DFT results

According to HSE06 on r²SCAN geometries, an O atom (bonded to 2 Ga and 1 Zn; to 2 Ga and 2 Zn without the defect; 3.36 Å from the defect) at interstitial H (charge +1; as a hydroxyl; nearest metals Ga at 2.4 Å, Ga at 2.7 Å, Zn at 2.7 Å, Ga at 2.8 Å and Ga at 3.2 Å) in amorphous-phase InGaZnO4 (remark: such values missed their lab check; a learned potential made the glass; includes a lasting rearrangement of the glass) has a quadrupole coupling C_Q of ¹⁷O of -2.69 MHz.